## clean (110) facet of Cu, MoCl5 adsorbed on a full inhibitor layer of aniline (bound by aniline → C6H6N* + ½ H2; 3.7 per nm²), less one molecule per cell,, 1.08 nm² cell
transition-state theory on optB88-vdW//r²SCAN+rVV10 results
remark: not checked against measurements; with estimated vibrations
Arrhenius activation energy for molecular desorption (400 °C): 3.21 eV
base-10 logarithm of the rate constant for desorption of the intact molecule in s⁻¹ at 250 °C: -12.7
base-10 logarithm of the rate constant for desorption of the intact molecule in s⁻¹ at 400 °C: -5.7
base-10 logarithm of the rate constant for desorption of the intact molecule in s⁻¹ at 550 °C: -1.4

## hydroxylated monoclinic ZrO2(-111), with 4.5 bridging OH per nm², reaction Ru(acac)2(CO)2 → Ru(acac)(CO)2* + acac* (Ru(acac)2(CO)2 = bis(acetylacetonato)dicarbonylruthenium), 1.33 nm² cell
ωB97M-V//r²SCAN+rVV10 results
remark: r2SCAN+rVV10 missed its lab check on barriers; a higher saddle may lie on the way; crowded by its periodic images; includes a rearrangement of the surface; the adsorbed molecule has a nearly broken bond
activation barrier from the adsorbed state: 1.36 eV

## amorphous HfO2 with 6.7 OH per 100 Å² of surface, tetrakis(dimethylamido)hafnium adsorbed on a full inhibitor layer of butanoic acid (bound by nPrCOOH + OH* → C4H7O2* + H2O; 5.0 per nm²), 1.19 nm² cell
rev-vdW-DF2//r²SCAN+rVV10 results
remark: not checked against measurements; one patch of a glass that a learned potential made
non-dissociative adsorption energy (negative if bound): -0.63 eV

## amorphous MoO3 with 4.1 OH per nm² (a model of molybdenum's native oxide), reaction [C2H5O]* + HfCl4 → Cl* + [C2H5O]HfCl3 at a full inhibitor layer of ethanol (bound by EtOH + OH* → C2H5O* + H2O; 3.4 per nm²), less one molecule per cell,, 1.46 nm² cell
ωB97M-V//r²SCAN+rVV10 results
remark: not checked against measurements; in the adsorbed product the ligand only bridges to the surface; one patch of a glass that a learned potential made; other bonds change too
ΔE, separated reactants → adsorbed products: -1.88 eV

## clean (0001) facet of Ru, reaction Ru(tmm)(CO)3 → C7H5O3Ru* + H* (by C-H scission; Ru(tmm)(CO)3 = tricarbonyl(trimethylenemethane)ruthenium) at a full inhibitor layer of acetone (bound by acetone → C3H5O* + ½ H2; 4.4 per nm²), 1.57 nm² cell, gas at 10 Pa
transition-state theory on rev-vdW-DF2//r²SCAN+rVV10 results
remark: not checked against measurements; an unconfirmed saddle; the inhibitors move aside, over an unknown barrier; with estimated vibrations
log10(k/s⁻¹) from the adsorbed state at 250 °C: -0.3

## clean (110) facet of Mo, H2 adsorbed on a full inhibitor layer of pyridine (bound by pyridine → C5H4N* + ½ H2; 4.6 per nm²), 1.54 nm² cell
transition-state theory on rev-vdW-DF2//r²SCAN+rVV10 results
remark: r2SCAN+rVV10 missed its lab check on layers' densities and losses
base-10 logarithm of the rate constant for desorption of the intact molecule in s⁻¹ at 150 °C: 12.9
base-10 logarithm of the rate constant for desorption of the intact molecule in s⁻¹ at 250 °C: 12.8
base-10 logarithm of the rate constant for desorption of the intact molecule in s⁻¹ at 350 °C: 12.8
base-10 logarithm of the rate constant for desorption of the intact molecule in s⁻¹ at 450 °C: 12.7

## Si(100)-(2×1), with one OH and one H on each dimer, and every OH on the same side of the row, reaction O-H* + Hf(NMe2)4 → O-Hf(NMe2)3* + HNMe2 (Hf(NMe2)4 = tetrakis(dimethylamido)hafnium) at a full inhibitor layer of (dimethylamino)trimethylsilane (bound by SiMe3(NMe2) + H* → SiC3H9* + C2H7N; 3.4 per nm²), less one molecule per cell,, 1.18 nm² cell
rev-vdW-DF2//r²SCAN+rVV10 results
remark: not checked against measurements
ΔE, separated reactants → adsorbed products: -1.19 eV
reaction energy from the separated reactants to the separated products: -1.31 eV

## bare TiN(100) surface, reaction [C6H9]* + RuO4 → [C6H9]O2RuO2* at a full inhibitor layer of 1-hexyne (bound by BuCCH → C6H9* + ½ H2; 5.6 per nm²), less one molecule per cell,, 1.78 nm² cell, gas at 10 Pa
transition-state theory on rev-vdW-DF2//r²SCAN+rVV10 results
remark: not checked against measurements; an unconfirmed saddle; its electronic state is in doubt; other bonds change too; the adsorbed precursor is ionized, so this holds only at about one per cell; with estimated vibrations
log10 of the net turnover frequency in s⁻¹ at 150 °C, neglecting competing reactions: 4.3
log10 of the net turnover frequency in s⁻¹ at 250 °C, neglecting competing reactions: 4.3
log10 of the net turnover frequency in s⁻¹ at 350 °C, neglecting competing reactions: 4.2